Simulation summary

[r2SCAN0] Cs₃YF₆ (I4/mmm): high-frequency dielectric constant ε_∞ = 1.99, min ω_opt(Γ) = -112 cm^-1, highest Γ-point phonon frequency including LO–TO splitting = 492 cm^-1
[DFT (r2SCAN)] CuPt-ordered Ga2AsP (R3m): clamped-ion permittivity ε_∞ computed with the r2SCAN functional = 10.33
[DFT (r2SCAN)] Ta₅Si₃N (P6₃/mcm): average volume per atom = 14.3 Å³/atom
[DFT (r2SCAN)] SrMo₅O₈ (P2₁/c): average volume per atom = 11.7 Å³/atom
[DFT (r2SCAN)] BaPd2S4 (P21/m): E_f = -1.01 eV per atom
[hybrid DFT (HSE06)] wurtzite gallium(III) phosphide: magnetic moment = 0.00 μB/atom
[r2SCAN+rVV10] Nb8Fe (R-3), (3-2-12) surface: work function = 3.86 eV
[r2SCAN+rVV10] Ag₂BeSiTe₄ (I-4): average volume per atom = 27.6 Å³/atom
[hybrid DFT (HSE06)] BaHo2O4 (Pnma): κ_lat (a axis, 300 K, HSE06 BTE) = 4.22 W m⁻¹ K⁻¹, lattice thermal conductivity κ_b at 300 K from HSE06 BTE calculations = 9.01 W m⁻¹ K⁻¹, lattice thermal cond. κ_latt ∥ c (T = 300 K, HSE06, Boltzmann eq.) = 3.71 W m⁻¹ K⁻¹, MFP below which phonons contribute 50% of κ_lat at 300 K (HSE06, BTE) = 35.5 nm, direction-averaged LTC in the isotopically pure limit at 300 K (phonon BTE at the HSE06 level) = 5.66 W m⁻¹ K⁻¹, 4ph share of the total scattering rate of heat-carrying phonons at 300 K (HSE06 phonon BTE) = 5.3 %
[DFT (r2SCAN)] Mn₅Co (Cmmm): E_f = -0.06 eV per atom
[HSEsol] Sr2OTe (P4/nmm) (remark: without LO-TO splitting): top zone-centre optical mode = 406 cm^-1
[DFT (r2SCAN)] CdAsP (Pna2₁), temperature: 300: phonon thermal conductivity along the c axis at 300 K from r2SCAN Boltzmann transport calculations = 6.52 W m⁻¹ K⁻¹
[GW (G0W0 from r2SCAN)] cubic magnesium metasilicate perovskite: calculated E_g = 5.75 eV [measured: MgSiO3 (enstatite, Pbca): band gap = 8.8 eV (300 K, normal-incidence specular reflectance)]
[DFT (r2SCAN)] Na₄SnGe₂S₆ (C2): a-axis lattice thermal conductivity at 300 K (r2SCAN, phonon BTE) = 0.69 W m⁻¹ K⁻¹, lattice thermal conductivity along the b axis at 300 K (BTE, r2SCAN) = 0.62 W m⁻¹ K⁻¹, phonon thermal conductivity along the c axis at 300 K from r2SCAN Boltzmann transport calculations = 1.03 W m⁻¹ K⁻¹, MFP below which phonons contribute 50% of κ_lat at 300 K (r²SCAN, BTE) = 8.3 nm, κ_L (avg., isotopically pure, 300 K, r2SCAN-BTE) = 0.77 W m⁻¹ K⁻¹, four-phonon (4ph) share of scattering among the phonons responsible for heat transport at 300 K from the Peierls–Boltzmann equation in r2SCAN = 15.1 %
[DFT (r2SCAN)] Cu2HfIn (Fm-3m): r2SCAN product λ⟨ω²⟩ of EPC constant and mean square phonon frequency = 56 meV², logarithmic average phonon frequency ω_log in r2SCAN = 11.8 meV
[HSE06, of the electrons alone, at long wavelengths] thortveitite-type cadmium pyroarsenate (C2/m): optical anisotropy Δn = 0.037, refractive index n = 1.788